Computed values

formula; space group; theory; result
tetragonal AlGaMgO4; P4122; r2SCAN; "mean Bader charge (Mg) 1.75 e; mean Bader charge (Ga) 2.00 e; mean Bader charge (Al) 2.56 e; mean Bader charge (O) -1.58 e"
trigonal La2SiAt2; P-3m1; HSE06; "calculated least direct gap 0.68 eV; calculated band gap with spin-orbit coupling 0.29 eV; calculated least direct gap with spin-orbit coupling 0.62 eV"